1. cubic V$_{6}$CoSi (space group Pm-3): r²SCAN volumetric mass density 6.49 g cm⁻³, cohesive energy per atom 4.98 eV atom⁻¹, density of states at the Fermi level 1.285 per eV per atom
2. trigonal Sn(SeO$_{4}$)$_{2}$ (stannic selenate) (space group P-3): r²SCAN volumetric mass density 4.28 g cm⁻³, signed distance to the hull of all other phases (positive above) 58 meV/atom, cohesive energy per atom 3.70 eV atom⁻¹
3. tetragonal Zn$_{2}$SiTe$_{4}$ (space group I-42m): r2SCAN+rVV10 volumetric mass density 5.33 g cm⁻³, signed distance to the hull of all other phases (positive above) 13 meV/atom, cohesive energy per atom 2.93 eV atom⁻¹
4. tetragonal Li$_{7}$O$_{2}$BrCl$_{2}$ (space group I4/mmm): r²SCAN volumetric mass density 2.48 g cm⁻³, signed distance to the hull of all other phases (positive above) 27 meV/atom, cohesive energy per atom 3.67 eV atom⁻¹
5. monoclinic TiPd$_{3}$In (space group C2/c): r²SCAN volumetric mass density 10.05 g cm⁻³, signed distance to the hull of all other phases (positive above) 13 meV/atom, cohesive energy per atom 4.49 eV atom⁻¹, density of states at the Fermi level 0.54 per eV per atom
6. orthorhombic Mg$_{3}$V$_{2}$O$_{8}$ (magnesium orthovanadate) (space group Cmce): r2SCAN+rVV10 volumetric mass density 3.55 g cm⁻³, signed distance to the hull of all other phases (positive above) -30 meV/atom, cohesive energy per atom 5.81 eV atom⁻¹; vs expt.: density = 3.473 g/cm³ (orthorhombic, calculated from unit cell, X-ray)
7. Sr2NiO3F (space group I4mm): r²SCAN volumetric mass density 5.44 g cm⁻³, signed distance to the hull of all other phases (positive above) 26 meV/atom, cohesive energy per atom 5.14 eV atom⁻¹, density of states at the Fermi level 0.20 per eV per atom
8. double perovskite Sr$_{2}$CaUO$_{6}$: r2SCAN+rVV10 volumetric mass density 6.05 g cm⁻³, signed distance to the hull of all other phases (positive above) -28 meV/atom, cohesive energy per atom 6.36 eV atom⁻¹
9. tetragonal Sc$_{6}$In$_{3}$O$_{2}$ (space group I4/mmm): r2SCAN+rVV10 volumetric mass density 4.89 g cm⁻³, signed distance to the hull of all other phases (positive above) 107 meV/atom, cohesive energy per atom 4.99 eV atom⁻¹, density of states at the Fermi level 0.43 per eV per atom
10. orthorhombic Ca$_{2}$NbO$_{4}$ (space group Pbam): r²SCAN volumetric mass density 4.38 g cm⁻³, signed distance to the hull of all other phases (positive above) 75 meV/atom
11. orthorhombic Sc$_{11}$Cu$_{4}$Al$_{9}$ (space group Cmmm): r²SCAN volumetric mass density 3.75 g cm⁻³, signed distance to the hull of all other phases (positive above) 2 meV/atom, cohesive energy per atom 4.30 eV atom⁻¹, density of states at the Fermi level 0.58 per eV per atom
12. tetragonal Ba$_{8}$HfSn$_{7}$O$_{24}$ (space group I4/mmm): r²SCAN volumetric mass density 7.31 g cm⁻³, signed distance to the hull of all other phases (positive above) -1 meV/atom, cohesive energy per atom 5.46 eV atom⁻¹